First-principles data

r²SCAN+rVV10 predicts that the reaction Mo(CO)6 → Mo(CO)5* + CO at a full inhibitor layer of 1,3-dimethylimidazol-2-ylidene (bound by IMe → IMe*; 0.9 per nm²) on amorphous Al2O3 with 7.2 OH/nm² (slab cell with a surface area of 1.11 nm²) (remark: one patch of a glass that a learned potential made; the slab has a lower form) has a transition-state Mo–O distance (reacting atoms) of 2.73 Å and a transition-state Mo–C distance (reacting atoms) of 2.75 Å.
r²SCAN+rVV10 predicts that the reaction MoO2Cl2 → MoOCl2* + O* at a full inhibitor layer of acetic acid (bound by AcOH → C2H3O2* + ½ H2; 7.6 per nm²), less one molecule per cell, on pristine Ru(0001) (slab cell with a surface area of 1.57 nm²) (remark: an unconfirmed saddle) has a transition-state Mo–O distance (reacting atoms) of 2.74 Å, a transition-state Mo–Ru distance (reacting atoms) of 3.44 Å and a transition-state O–Ru distance (reacting atoms) of 2.02 Å.
r²SCAN+rVV10 predicts that the reaction Mo(CO)6 → Mo(CO)5* + CO at a full inhibitor layer of methanesulfonic acid (bound by MeSO3H + OH* → CH3SO3* + H2O; 3.4 per nm²) on amorphous SiO2 with 4.1 OH/nm² (slab cell with a surface area of 1.45 nm²) (remark: one patch of a glass that a learned potential made; the slab has a lower form) has a transition-state Mo–O distance (reacting atoms) of 3.08 Å and a transition-state Mo–C distance (reacting atoms) of 3.45 Å.
r²SCAN+rVV10 gives the reaction MoO2Cl2 → MoOCl2* + O* at a full inhibitor layer of methanesulfonic acid (bound by MeSO3H → CH3SO3* + ½ H2; 5.9 per nm²) on pristine Mo(110) (slab cell with a surface area of 1.54 nm²) (remark: an inhibitor lifts off the surface, over an unknown barrier; includes a rearrangement of the surface; the inhibitors move aside, over an unknown barrier) a reacting Mo-O distance at the transition state (shorter of two) of 3.13 Å and a max of the two reacting Mo-O distances at the TS of 3.23 Å.
r²SCAN+rVV10 gives the reaction MoCl5 → MoCl4* + Cl* at a full inhibitor layer of aniline (bound by aniline + OH* → C6H6N* + H2O; 2.7 per nm²) on amorphous TiO2 with 4.1 OH/nm² (slab cell with a surface area of 1.46 nm²) (remark: one patch of a glass that a learned potential made) a transition-state Mo–O distance (reacting atoms) of 1.88 Å, a transition-state Cl–Ti distance (reacting atoms) of 2.28 Å, a transition-state Mo–Cl distance (reacting atoms) of 3.33 Å and a transition-state O–Ti distance (reacting atoms) of 2.11 Å.
r²SCAN+rVV10 gives the reaction [C5H7O2]* + Mo(CO)6 → [C5H7O2]Mo(CO)5* + CO at a full inhibitor layer of acetylacetone (enol) (bound by Hacac + NH2* → C5H7O2* + NH3; 3.4 per nm²), less one molecule per cell, on amorphous Si3N4 surface with 4.3 NH2 nm⁻² and 4.3 NH nm⁻² (slab cell with a surface area of 1.16 nm²) (remark: an unconfirmed saddle; one patch of a glass that a learned potential made; the slab has a lower form) a transition-state Mo–O distance (reacting atoms) of 2.65 Å and a transition-state Mo–C distance (reacting atoms) of 2.65 Å.
r²SCAN+rVV10 predicts that the reaction MoOF4 → MoF4* + O* at a full inhibitor layer of aniline (bound by aniline → C6H6N* + ½ H2; 2.0 per nm²), less one molecule per cell, on pristine W(110) (slab cell with a surface area of 1.48 nm²) has a transition-state Mo–O distance (reacting atoms) of 2.43 Å, a transition-state Mo–W distance (reacting atoms) of 2.50 Å and a transition-state O–W distance (reacting atoms) of 2.02 Å.
r²SCAN+rVV10 predicts that the reaction MoCl5 → MoCl4* + Cl* at a full inhibitor layer of ethanol (bound by EtOH + OH* → C2H5O* + H2O; 4.7 per nm²) on amorphous Ta2O5 with 4.7 OH/nm² (slab cell with a surface area of 1.27 nm²) (remark: an unconfirmed saddle; one patch of a glass that a learned potential made; the slab has a lower form) has a transition-state Mo–O distance (reacting atoms) of 2.64 Å, a transition-state Cl–Ta distance (reacting atoms) of 2.70 Å, a transition-state Mo–Cl distance (reacting atoms) of 2.52 Å and a transition-state O–Ta distance (reacting atoms) of 2.04 Å.
r²SCAN+rVV10 gives the reaction MoCl5 → MoCl4* + Cl* at a full inhibitor layer of 3-hexyne (bound by hexyne + H* → C6H11*; 2.5 per nm²) on amorphous HfO2 with 6.7 OH/nm² (slab cell with a surface area of 1.19 nm²) (remark: an unconfirmed saddle; includes a rearrangement of the surface; one patch of a glass that a learned potential made) a transition-state Mo–O distance (reacting atoms) of 2.91 Å, a transition-state Cl–Hf distance (reacting atoms) of 5.20 Å, a transition-state Mo–Cl distance (reacting atoms) of 2.37 Å and a transition-state O–Hf distance (reacting atoms) of 2.10 Å.